O replacing F (5-fold site) in AgCsF3 perovskite (16.7% O) was studied in optB86b-vdW, where its near-Fermi-level density of states (DOS, window half-width ≈ 0.4 eV) equals 0.470 states/eV per atom.
A neutral Mo antisite on the Ti site in MoTiS2Se2 [P3m1] (24-atom cell) was studied in GFN1-xTB (tight binding) (remark: doubtful: it relaxed to a cell whose proportions differ from the given one's by over 8%), where its near-Fermi-level density of states (DOS, window half-width ≈ 0.4 eV) equals 0.542 states/eV per atom.
SnSb2Se2Te2 [R3m] was studied in PBE+D3(BJ) (remark: doubtful: the gap is so narrow that the bands may be crossed or inverted), where its calculated band-gap energy equals 0.08 eV.
Ga3AlCdMgO8 [R3m] was studied in DFT-PBEsol, where its average electron effective mass equals 0.26 m₀.
Rh4SrBaGe4 [C2/m] was studied in DFT-r2SCAN, where its near-Fermi-level density of states (DOS, window half-width ≈ 0.2 eV) equals 0.248 states/eV per atom.
Within rev-vdW-DF2, a sheet of CdCl2 [R-3m] (3 layers) is found to have a conduction band minimum below the vacuum level of 4.64 eV.
InAl2AsBi2 (010) [Cm] (4.5 Å film) was studied in DFT-PBEsol (remark: doubtful: it includes the strain energy of another functional's geometry), where its surface energy σ equals 0.43 J/m2.
Within HSE03, a neutral Se antisite on the S site (site 2 of 3) in a sheet of ZrHf2SeS5 (36-atom cell) is found to have an IP of 6.56 eV.
An atomically thin sheet of ordered In0.25Ga0.75Se [Cm] (1 layer) was studied in PBE+D3 (remark: doubtful), where its conduction band minimum below the vacuum level equals 4.12 eV.
TiVO4 [Cmcm] was studied in SevenNet-0 (machine-learned potential), where its average volume per atom equals 12.5 Å³/atom.
Within TPSS, a neutral Nb antisite on the Ta site in ordered Ta0.5Nb0.5N [P-6m2] (48-atom cell) is found to have a near-Fermi-level density of states (DOS, window half-width ≈ 0.4 eV) of 0.181 states/eV per atom.
Within DFT-PBE, the (001) surface of BiS2 [C2/m] (13.2 Å film) is found to have an IP of 5.07 eV.
Li [Fm-3m] was studied in DFT-PBEsol, where its a equals 4.335 Å, its calculated density equals 0.566 g/cm³, its average nearest-neighbor distance ⟨d_NN⟩ equals 3.065 Å and its mean nearest-neighbour (NN) distance of lithium for a coordination number of 12 equals 3.065 Å. Experiment gives it a = 4.4 Å (fcc A1, cold-worked at 78 K) and a density of 0.5445 g/cm³ (ccp, 78 K).
As replacing Se (site 2 of 3) in PtSn2SSe5 [Cm] (10% As) was studied in PBE+D3(BJ), where its calculated energy of the lowest unoccupied state relative to the highest occupied state equals 0.000 eV.
Ni3Ag3Sn2 [P-4m2] was studied in DFT-PBE, where its second-order elastic constant C33 equals 122.1 GPa, its second-order elastic constant C44 equals 52.73 GPa and its polycrystalline Poisson's ratio ν (Hill average) equals 0.401.
Si replacing As in InAlAsBi [R3m] (1 in 7) was studied in PBE+D3(BJ) (remark: doubtful: it includes the strain energy of another functional's geometry), where its substitution energy equals 1.33 eV.
Within DFT-r2SCAN, NiAs-type MgTe (10-10) [P6_3/mmc] (14.5 Å film) is found to have an IP of 5.95 eV.
Within optB88-vdW, ordered Ga0.5Al0.5P (11-20) [P3m1] (9.6 Å film) (remark: doubtful: it includes the strain energy of another functional's geometry) is found to have a surface energy σ of 0.96 J/m2.
Within optB88-vdW, NiW3 (111) [Pm-3m] (8.9 Å film) (remark: doubtful: it includes the strain energy of another functional's geometry) is found to have a surface energy σ of 2.95 J/m2.
An atomically thin sheet of PtPdTe4O10 [P-1] (1 layer) was studied in DFT (LDA), where its work function equals 4.17 eV.
Within DFT-PBE, Cs4CaPbSn2Br12 [I4/mmm] is found to have a hole effective mass (harmonic mean over directions) of 0.176 m₀.
Al3Ga2PAs4 [I-4m2] was studied in DFT-PBE, where its average electron effective mass equals 0.16 m₀.
Within HSE06@PBE, ordered Mg0.5Cd0.5Se (11-20) [R3m] (10.8 Å film) is found to have a calculated band-gap energy of 2.67 eV.
A (0001) film of Cu2Al3 (about 10 Å thick) was studied in DFT-PBEsol (remark: doubtful), where its near-Fermi-level density of states (DOS, window half-width ≈ 0.2 eV) equals 0.475 states/eV per atom.